DFT results

Task: estimate the HSE06@PBE result for a 2D sheet of In₄Se₃S (Pm) (2 ML).
Answer: calculated minimum direct band gap 1.834 eV

Q: What does LDA give for a neutral Ti-on-Mo antisite in TiMoS4 (P-6m2) (24-atom cell)?
A: The D(E) averaged from about 0.4 eV below to about 0.4 eV above E_F is 0.478 states/eV per atom.

Q: What does LDA give for a 2D sheet of 2H-tungsten(IV) telluride (4 ML)?
A: The E_vac − E_VBM is 4.83 eV.

Task: estimate the HSE06@PBE result for Mg₃ZnS₄ (P1̄).
Answer: calculated VBM–CBM gap 2.73 eV

Task: estimate the PBEsol result for a 2D sheet of Cr₂BrCl₅.
Answer: heat of formation -1.12 eV atom⁻¹

Q: What does PBEsol give for the (010) facet of PdNiSi₂ (Pmc2₁) (11.7 Å thick film)?
A: The surface energy per unit area is 2.04 J m-2.

Task: estimate the PBE result for the (110) facet of KNaAu₂ (P4/mmm) (10.7 Å thick film).
Answer: nearest-neighbor distance averaged over all atoms 3.071 angstrom, vertical distance between the film's topmost and bottommost nuclei 8.444 angstrom and minimum interatomic distance 2.943 angstrom

Q: What does r2SCANh give for MnNiZn₂Te₄ (Pmm2) (+2% biaxial strain in the (001) plane, {001} in the parent tetragonal cell) (remark: doubtful)?
A: The calculated HOMO-LUMO gap is 0.000 eV and the highest spin magnetic moment among all atomic sites is 4.401 μB.